First-principles data

compound, case, theory, remark, result
amorphous InGaZnO₄ with a low mass density of 5.53 g cm⁻³, O atom (of those within 4 Å) whose 1s level changes most at an O vacancy (charge +2), r2SCAN with half a core hole, such values missed their lab check; a learned potential made the glass; some sites include a lasting rearrangement of the glass, "avg. O K-edge XAS ΔE_onset (33 sites, ref. same atom without defect) -0.23 eV; shift in the O K-edge onset energy relative to the same atom in the defect-free structure, lowest value among 33 sites -1.17 eV; maximum signed shift among 33 sites of the O K-edge NEXAFS onset from that of the same atom in the defect-free cell 0.80 eV; site-to-site variation in the shift of the oxygen K-edge onset (1σ, 33 sites) 0.50 eV; O K-edge XAS onset shift vs. the same atom without the defect (mean of the 3 sites with 1 Ga and 3 Zn nearest neighbors) -0.02 eV; O K-edge XAS onset shift vs. the same atom without the defect (mean of the 5 sites with 2 In and 1 Ga nearest neighbors) -0.36 eV"
"indium gallium oxide (amorphous, 1 In per 2 Ga)", "O atom (neighbours Ga at 1.84 Å (which has 4 O), Ga at 1.90 Å (4 O), Ga at 1.93 Å (4 O); 3.87 Å from the defect) at an O vacancy (charge +2; the missing O was bonded to 2 In and 1 Ga; nearest metals Ga at 2.2 Å, In at 2.5 Å, Ga at 2.5 Å, In at 2.9 Å and In at 3.5 Å)", r2SCAN with half a core hole, such values missed their lab check; a learned potential made the glass, "O K-edge XANES onset shift (same atom, with defect minus without) 0.53 eV; shift in the center of gravity of the O K-edge absorption relative to the same atom without the defect 0.01 eV"
amorphous In-Ga oxide (In:Ga = 3:1), "O atom (of a hydroxyl; neighbours In at 2.19 Å (which has 6 O), In at 2.24 Å (6 O), In at 2.48 Å (6 O); H at 0.979 Å; 0.98 Å from the defect) at interstitial H (charge +1; as a hydroxyl; nearest metals In at 2.5 Å, In at 2.7 Å, In at 2.9 Å, In at 3.0 Å and In at 3.1 Å)", LAK with a full core hole on r2SCAN geometries, such values missed their lab check; a learned potential made the glass, "O K-edge XANES onset shift (same atom, with defect minus without) 2.34 eV; shift in the center of gravity of the O K-edge absorption relative to the same atom without the defect 0.75 eV"
amorphous In-Ga-Zn-O (In:Ga:Zn = 2:1:1), "O atom (of a hydroxyl; neighbours Zn at 2.00 Å (which has 4 O), In at 2.26 Å (5 O), In at 2.40 Å (5 O); H at 0.983 Å; 0.98 Å from the defect) at interstitial H (charge +1; as a hydroxyl; nearest metals Zn at 2.6 Å, In at 2.7 Å, In at 3.0 Å, In at 3.0 Å and In at 3.0 Å)", LAK with a full core hole on r2SCAN geometries, such values missed their lab check; a learned potential made the glass; includes a lasting rearrangement of the glass, "O K-edge XANES onset shift (same atom, with defect minus without) 1.88 eV; shift in the center of gravity of the O K-edge absorption relative to the same atom without the defect 1.18 eV"
"gallium zinc oxide (amorphous, 1 Ga per 5 Zn)", "O atom (neighbours Zn at 1.93 Å (which has 4 O), Zn at 1.94 Å (4 O), Zn at 1.96 Å (4 O), Zn at 2.06 Å (5 O); 3.55 Å from the defect) at an O vacancy (charge 0; the missing O was bonded to 4 Zn; nearest metals Zn at 1.5 Å, Zn at 1.6 Å, Zn at 2.3 Å, Zn at 2.4 Å and Zn at 3.6 Å)", r2SCAN with a full core hole, such values missed their lab check; a learned potential made the glass, "O K-edge XANES onset shift (same atom, with defect minus without) -0.11 eV; shift in the center of gravity of the O K-edge absorption relative to the same atom without the defect 0.20 eV"
"indium zinc oxide (amorphous, 1 In per 2 Zn)", "O atom (neighbours Zn at 2.00 Å (which has 4 O), Zn at 2.01 Å (4 O), Zn at 2.06 Å (4 O), In at 2.06 Å (4 O); 2.26 Å from the defect) at an O vacancy (charge +2; the missing O was bonded to 2 In and 2 Zn; nearest metals Zn at 2.2 Å, In at 2.5 Å, In at 2.6 Å, Zn at 2.7 Å and Zn at 3.1 Å)", r2SCAN with a full core hole, such values missed their lab check; a learned potential made the glass, "O K-edge XANES onset shift (same atom, with defect minus without) -0.53 eV; shift in the center of gravity of the O K-edge absorption relative to the same atom without the defect -0.33 eV"
amorphous Ga-Zn oxide (Ga:Zn = 2:1), "O atom (of a hydroxyl; neighbours Ga at 1.91 Å (which has 5 O), Zn at 1.93 Å (4 O); H at 0.984 Å; 0.98 Å from the defect) at interstitial H (charge +1; as a hydroxyl; nearest metals Ga at 2.4 Å, Ga at 2.5 Å, Zn at 2.5 Å, Ga at 2.6 Å and Ga at 3.4 Å)", LAK with a full core hole on r2SCAN geometries, such values missed their lab check; a learned potential made the glass; includes a lasting rearrangement of the glass, "O K-edge XANES onset shift (same atom, with defect minus without) 1.47 eV; shift in the center of gravity of the O K-edge absorption relative to the same atom without the defect 1.12 eV"
amorphous In-Ga-Zn-O (In:Ga:Zn = 10:1:1), "O atom (of a hydroxyl; neighbours In at 2.14 Å (which has 6 O), In at 2.25 Å (6 O), In at 2.30 Å (6 O); H at 0.989 Å; 0.99 Å from the defect) at interstitial H (charge +1; as a hydroxyl; nearest metals In at 2.4 Å, In at 2.6 Å, In at 2.7 Å, In at 2.8 Å and In at 3.1 Å)", LAK with a full core hole on r2SCAN geometries, such values missed their lab check; a learned potential made the glass, "O K-edge XANES onset shift (same atom, with defect minus without) 2.41 eV; shift in the center of gravity of the O K-edge absorption relative to the same atom without the defect 1.30 eV"
glassy In₂O₃, "O atom (neighbours In at 2.05 Å (which has 4 O), In at 2.09 Å (5 O), In at 2.10 Å (6 O); 2.91 Å from the defect) at an O vacancy (charge 0; the missing O was bonded to 4 In; nearest metals In at 1.9 Å, In at 2.1 Å, In at 2.3 Å, In at 2.8 Å and In at 3.9 Å)", LAK with a full core hole on r2SCAN geometries, such values missed their lab check; a learned potential made the glass; the structure isn't a minimum in HSE06; it may ionize in a larger cell, "O K-edge XANES onset shift (same atom, with defect minus without) -0.50 eV; shift in the center of gravity of the O K-edge absorption relative to the same atom without the defect -0.08 eV"
amorphous In-Ga-Zn-O (In:Ga:Zn = 1:1:2), "O atom (neighbours Ga at 1.97 Å (which has 4 O), Ga at 1.98 Å (4 O), Zn at 1.99 Å (4 O), In at 2.31 Å (5 O); 1.99 Å from the defect) at an O vacancy (charge +2; the missing O was bonded to 1 Ga and 3 Zn; nearest metals Zn at 1.7 Å, Zn at 2.4 Å, Ga at 2.4 Å, Zn at 3.0 Å and Ga at 3.3 Å)", r2SCAN with a full core hole, such values missed their lab check; a learned potential made the glass; includes a lasting rearrangement of the glass, "O K-edge XANES onset shift (same atom, with defect minus without) 0.30 eV; shift in the center of gravity of the O K-edge absorption relative to the same atom without the defect 0.20 eV"
"gallium zinc oxide (amorphous, 5 Ga per 1 Zn)", "O atom (neighbours Ga at 1.85 Å (which has 5 O), Ga at 1.87 Å (4 O), Ga at 2.02 Å (5 O); 1.45 Å from the defect) at an O vacancy (charge +2; the missing O was bonded to 3 Ga; nearest metals Ga at 1.8 Å, Ga at 2.0 Å, Ga at 2.4 Å, Ga at 3.2 Å and Ga at 3.2 Å)", r2SCAN with half a core hole, such values missed their lab check; a learned potential made the glass, "O K-edge XANES onset shift (same atom, with defect minus without) -0.09 eV; shift in the center of gravity of the O K-edge absorption relative to the same atom without the defect 0.07 eV"
"gallium zinc oxide (amorphous, 1 Ga per 1 Zn)", "O atom (neighbours Ga at 1.83 Å (which has 4 O), Ga at 1.90 Å (4 O), Zn at 1.98 Å (4 O); 3.75 Å from the defect) at an O vacancy (charge 0; the missing O was bonded to 2 Ga and 2 Zn; nearest metals Ga at 1.2 Å, Ga at 1.6 Å, Zn at 2.4 Å, Zn at 2.4 Å and Zn at 3.4 Å)", r2SCAN with a full core hole, such values missed their lab check; a learned potential made the glass, "O K-edge XANES onset shift (same atom, with defect minus without) -0.28 eV; shift in the center of gravity of the O K-edge absorption relative to the same atom without the defect 0.56 eV"
amorphous In-Ga-Zn-O (In:Ga:Zn = 2:3:1), "O atom (of a hydroxyl; neighbours Ga at 1.91 Å (which has 5 O), In at 2.37 Å (6 O); H at 0.974 Å; 0.97 Å from the defect) at interstitial H (charge +1; as a hydroxyl; nearest metals Ga at 2.3 Å, Ga at 2.6 Å, In at 2.6 Å, In at 3.0 Å and Ga at 3.0 Å)", r2SCAN with a full core hole, such values missed their lab check; a learned potential made the glass, "O K-edge XANES onset shift (same atom, with defect minus without) 1.70 eV; shift in the center of gravity of the O K-edge absorption relative to the same atom without the defect 0.72 eV"
amorphous In-Ga-Zn-O (In:Ga:Zn = 1:4:1), "O atom (of a hydroxyl; neighbours Ga at 1.85 Å (which has 4 O), In at 2.11 Å (5 O); H at 1.020 Å; 1.02 Å from the defect) at interstitial H (charge +1; as a hydroxyl; nearest metals In at 2.4 Å, Ga at 2.5 Å, Ga at 2.6 Å, Ga at 2.8 Å and Ga at 3.0 Å)", LAK with a full core hole on r2SCAN geometries, such values missed their lab check; a learned potential made the glass, "O K-edge XANES onset shift (same atom, with defect minus without) 2.37 eV; shift in the center of gravity of the O K-edge absorption relative to the same atom without the defect 1.55 eV"
amorphous In-Ga-Zn-O (In:Ga:Zn = 3:2:1), "O atom (neighbours Ga at 1.90 Å (which has 5 O), Zn at 1.99 Å (5 O), In at 2.10 Å (6 O); 2.47 Å from the defect) at an O vacancy (charge 0; the missing O was bonded to 1 In and 2 Ga; nearest metals Ga at 1.5 Å, Ga at 1.7 Å, In at 2.7 Å, Ga at 3.3 Å and Zn at 3.6 Å)", r2SCAN with a full core hole, such values missed their lab check; a learned potential made the glass, "O K-edge XANES onset shift (same atom, with defect minus without) -0.34 eV; shift in the center of gravity of the O K-edge absorption relative to the same atom without the defect -0.41 eV"
glassy Ga₂O₃, "O atom (neighbours Ga at 1.82 Å (which has 4 O), Ga at 1.94 Å (5 O), Ga at 1.98 Å (6 O); 2.28 Å from the defect) at an O vacancy (charge +2; the missing O was bonded to 3 Ga; nearest metals Ga at 2.1 Å, Ga at 2.1 Å, Ga at 2.2 Å, Ga at 3.1 Å and Ga at 3.1 Å)", r2SCAN with a full core hole, such values missed their lab check; a learned potential made the glass, "O K-edge XANES onset shift (same atom, with defect minus without) -0.16 eV; shift in the center of gravity of the O K-edge absorption relative to the same atom without the defect -0.26 eV"
amorphous In-Ga-Zn-O (In:Ga:Zn = 3:1:2), "O atom (neighbours Zn at 2.04 Å (which has 4 O), In at 2.07 Å (6 O), In at 2.24 Å (5 O), In at 2.29 Å (5 O); 2.71 Å from the defect) at an O vacancy (charge 0; the missing O was bonded to 3 In; nearest metals In at 1.3 Å, In at 1.9 Å, In at 2.6 Å, In at 3.6 Å and Zn at 3.8 Å)", r2SCAN with a full core hole, such values missed their lab check; a learned potential made the glass, "O K-edge XANES onset shift (same atom, with defect minus without) -0.68 eV; shift in the center of gravity of the O K-edge absorption relative to the same atom without the defect 0.01 eV"
amorphous In-Ga oxide (In:Ga = 2:1), O atom (of those within 4 Å) whose 1s level changes most at an O vacancy (charge 0), r2SCAN with half a core hole, such values missed their lab check; a learned potential made the glass; some sites may ionize in a larger cell; some sites aren't minima in HSE06; some sites include a lasting rearrangement of the glass, "O K-edge XAS onset shift vs. the same atom without the defect (mean of the 8 sites with 3 In and 1 Ga nearest neighbors) -0.46 eV; O K-edge XAS onset shift versus the same atom in the defect-free cell, averaged over 3 sites with 4 In neighbours -0.35 eV; O K-edge XAS onset shift vs. the same atom without the defect (mean of the 5 sites with 1 In and 2 Ga nearest neighbors) 0.07 eV; change in centroid energy of an atom's O K-edge absorption on introducing the defect, average of 29 sites -0.17 eV; O K-edge XANES centroid shift vs. the same atom without the defect (min of 29 sites) -0.49 eV; ΔE_centroid (O K-edge XAS, same atom with defect minus without, max over 29 sites) 0.24 eV"
"indium gallium oxide (amorphous, 1 In per 1 Ga)", "O atom (of a hydroxyl; neighbours Ga at 1.98 Å (which has 5 O), In at 2.03 Å (4 O); H at 0.990 Å; 0.99 Å from the defect) at interstitial H (charge +1; as a hydroxyl; nearest metals In at 2.4 Å, Ga at 2.4 Å, Ga at 2.5 Å, In at 2.6 Å and In at 3.8 Å)", r2SCAN with half a core hole, such values missed their lab check; a learned potential made the glass, "O K-edge XANES onset shift (same atom, with defect minus without) 1.73 eV; shift in the center of gravity of the O K-edge absorption relative to the same atom without the defect 1.42 eV"
amorphous In-Ga-Zn-O (In:Ga:Zn = 3:1:1), "O atom (of a hydroxyl; neighbours Zn at 2.02 Å (which has 4 O), In at 2.19 Å (6 O), In at 2.35 Å (6 O); H at 0.990 Å; 0.99 Å from the defect) at interstitial H (charge +1; as a hydroxyl; nearest metals Zn at 2.3 Å, In at 2.6 Å, In at 2.6 Å, In at 2.6 Å and In at 3.0 Å)", LAK with a full core hole on r2SCAN geometries, such values missed their lab check; a learned potential made the glass; the structure isn't a minimum in HSE06; includes a lasting rearrangement of the glass, "O K-edge XANES onset shift (same atom, with defect minus without) 2.20 eV; shift in the center of gravity of the O K-edge absorption relative to the same atom without the defect 1.19 eV"
"indium gallium oxide (amorphous, 1 In per 5 Ga)", "O atom (neighbours Ga at 1.83 Å (which has 4 O), Ga at 1.95 Å (5 O), In at 2.07 Å (4 O); 2.74 Å from the defect) at an O vacancy (charge +2; the missing O was bonded to 1 In and 2 Ga; nearest metals Ga at 2.2 Å, Ga at 2.4 Å, Ga at 2.8 Å, Ga at 2.8 Å and In at 2.9 Å)", r2SCAN with half a core hole, such values missed their lab check; a learned potential made the glass, "O K-edge XANES onset shift (same atom, with defect minus without) -0.25 eV; shift in the center of gravity of the O K-edge absorption relative to the same atom without the defect 0.01 eV"
amorphous In-Ga-Zn-O (In:Ga:Zn = 2:1:2), O atom (of those within 4 Å) whose 1s level changes most at an O vacancy (charge +2), r2SCAN with half a core hole, such values missed their lab check; a learned potential made the glass; some sites include a lasting rearrangement of the glass, "O K-edge XAS onset shift vs. the same atom without the defect (mean of the 3 sites with 2 In and 2 Zn nearest neighbors) -0.40 eV; O K-edge XAS onset shift vs. the same atom without the defect (mean of the 3 sites with 3 In and 1 Zn nearest neighbors) 0.09 eV; per-atom defect-induced shift of the O K-edge onset, averaged over the 4 O sites coordinated by 1 In, 1 Ga and 1 Zn -0.22 eV; change in centroid energy of an atom's O K-edge absorption on introducing the defect, average of 31 sites -0.09 eV; O K-edge XANES centroid shift vs. the same atom without the defect (min of 31 sites) -0.76 eV; ΔE_centroid (O K-edge XAS, same atom with defect minus without, max over 31 sites) 0.56 eV"
"indium zinc oxide (amorphous, 5 In per 1 Zn)", "O atom (of a hydroxyl; neighbours In at 2.24 Å (which has 6 O), In at 2.27 Å (6 O), In at 2.33 Å (6 O); H at 1.007 Å; 1.01 Å from the defect) at interstitial H (charge +1; as a hydroxyl; nearest metals Zn at 2.2 Å, In at 2.5 Å, In at 2.5 Å, Zn at 2.7 Å and In at 2.8 Å)", LAK with a full core hole on r2SCAN geometries, such values missed their lab check; a learned potential made the glass, "O K-edge XANES onset shift (same atom, with defect minus without) 2.07 eV; shift in the center of gravity of the O K-edge absorption relative to the same atom without the defect 1.45 eV"
"indium zinc oxide (amorphous, 1 In per 3 Zn)", "O atom (of a hydroxyl; neighbours Zn at 1.94 Å (which has 4 O), In at 2.06 Å (6 O); H at 0.999 Å; 1.0 Å from the defect) at interstitial H (charge +1; as a hydroxyl; nearest metals Zn at 2.3 Å, Zn at 2.5 Å, In at 2.6 Å, In at 2.9 Å and Zn at 2.9 Å)", r2SCAN with a full core hole, such values missed their lab check; a learned potential made the glass; includes a lasting rearrangement of the glass, "O K-edge XANES onset shift (same atom, with defect minus without) 1.80 eV; shift in the center of gravity of the O K-edge absorption relative to the same atom without the defect 1.02 eV"
amorphous In-Ga-Zn-O (In:Ga:Zn = 1:2:1), "O atom (of a hydroxyl; neighbours Ga at 1.88 Å (which has 4 O), In at 2.11 Å (4 O); H at 1.005 Å; 1.0 Å from the defect) at interstitial H (charge +1; as a hydroxyl; nearest metals Ga at 2.4 Å, Ga at 2.5 Å, In at 2.6 Å, Ga at 2.7 Å and In at 3.0 Å)", r2SCAN with a full core hole, such values missed their lab check; a learned potential made the glass, "O K-edge XANES onset shift (same atom, with defect minus without) 2.00 eV; shift in the center of gravity of the O K-edge absorption relative to the same atom without the defect 1.25 eV"
amorphous In-Ga-Zn-O (In:Ga:Zn = 1:3:2), "O atom (of a hydroxyl; neighbours Ga at 1.91 Å (which has 4 O), Zn at 2.02 Å (4 O), In at 2.53 Å (5 O); H at 0.975 Å; 0.98 Å from the defect) at interstitial H (charge +1; as a hydroxyl; nearest metals Ga at 2.4 Å, Zn at 2.5 Å, Ga at 2.9 Å, In at 3.0 Å and In at 3.0 Å)", LAK with a full core hole on r2SCAN geometries, such values missed their lab check; a learned potential made the glass, "O K-edge XANES onset shift (same atom, with defect minus without) 2.47 eV; shift in the center of gravity of the O K-edge absorption relative to the same atom without the defect 0.81 eV"
"indium zinc oxide (amorphous, 2 In per 1 Zn)", "O atom (neighbours In at 2.10 Å (which has 3 O), In at 2.10 Å (5 O), In at 2.24 Å (6 O); 2.3 Å from the defect) at an O vacancy (charge 0; the missing O was bonded to 4 In; nearest metals In at 1.4 Å, In at 2.0 Å, In at 2.4 Å, In at 2.8 Å and Zn at 3.7 Å)", r2SCAN with half a core hole, such values missed their lab check; a learned potential made the glass, "O K-edge XANES onset shift (same atom, with defect minus without) -0.25 eV; shift in the center of gravity of the O K-edge absorption relative to the same atom without the defect -0.09 eV"